DFT results

We ran DFT (PBEsol) on a (110) film of TaAl (about 12 Å thick ({100} on the underlying cubic axes), with Si for the outermost Al) and found that its work function φ is 3.85 eV.

When the (0 0 1) surface of Al2Co (I4/mmm) (4.1 Å thick film) is calculated with r2SCAN meta-GGA, the work function φ is 3.82 eV.

We ran r2SCAN meta-GGA on the (1 0 1) surface of iron hemiboride (I4/mcm) (8.0 Å thick film) (remark: doubtful) and found that its work function φ is 4.18 eV. Measurements on Fe2B (I4/mcm) find a work function of 3.3 eV.

When the (11-20) surface of NiPdCo2 (R-3m) (3.8 Å thick film) is calculated with DFT (PBEsol), the work function φ is 4.61 eV.

We ran r2SCAN+rVV10 on the (1 1 0) surface of fcc copper (5.0 Å thick film) and found that its work function φ is 4.55 eV. In the lab, the (110) surface of Cu (Fm-3m) shows a work function of 4.7 eV (fcc, (110) face).

When the (1 1 0) surface of NiFeMn (I4mm) (6.9 Å thick film) is calculated with r2SCAN+rVV10 (remark: not the ground state; doubtful), the work function φ is 4.49 eV.

We ran r2SCAN meta-GGA on the (0 1 0) surface of Al2GaLa2As (Imm2) (4.3 Å thick film) and found that its work function φ is 3.14 eV.

We ran HSE06 hybrid DFT on a thin film exposing the (10-10) face of zirconium(III) nitride (ca. 8 Å thick, outermost zirconium exchanged for hafnium) (remark: doubtful: this k-mesh is coarse for a metal) and found that its work function φ is 3.69 eV.